Calculations on La3YCo2 (C2/m) with r²SCAN yield an average Bader volume per La atom of 31.7 Å3, an average Bader volume per Y atom of 22.4 Å3 and an average Bader volume per Co atom of 27.2 Å3. With r²SCAN, we obtain for Y6Au2Se (P21/c, No. 14) an average Bader volume per Y atom of 22.7 Å3, an average Bader volume per Au atom of 42.7 Å3 and an average Bader volume per Se atom of 30.3 Å3. With r2SCAN+rVV10, we obtain for Ca(ClO2)2 (Ccce) an average Bader volume per Ca atom of 11.8 Å3, an average Bader volume per Cl atom of 16.4 Å3 and an average Bader volume per O atom of 13.4 Å3. With r²SCAN, we obtain for BaMgTaN3 (Cmcm, No. 63) an average Bader volume per Ba atom of 23.4 Å3, an average Bader volume per Mg atom of 5.1 Å3, an average Bader volume per Ta atom of 10.6 Å3 and an average Bader volume per N atom of 16.3 Å3. Calculations on tetragonal SrZrO3 (I4/mcm, No. 140) with r²SCAN yield an average Bader volume per Sr atom of 16.7 Å3, an average Bader volume per Zr atom of 9.8 Å3 and an average Bader volume per O atom of 14.3 Å3. With r²SCAN, we obtain for Nb3WMn4 (Pmmm) an average Bader volume per Nb atom of 13.9 Å3, an average Bader volume per W atom of 16.6 Å3 and an average Bader volume per Mn atom of 13.3 Å3. With r²SCAN, we obtain for K2SrP2O6 (C2/m, No. 12) an average Bader volume per K atom of 19.5 Å3, an average Bader volume per Sr atom of 17.0 Å3, an average Bader volume per P atom of 5.5 Å3 and an average Bader volume per O atom of 17.9 Å3. Calculations on C15H10Cl2N4O2 (P-1, No. 2) with r2SCAN+rVV10 yield an average Bader volume per C atom of 9.1 Å3, an average Bader volume per H atom of 6.3 Å3, an average Bader volume per O atom of 14.0 Å3, an average Bader volume per N atom of 15.9 Å3 and an average Bader volume per Cl atom of 30.7 Å3.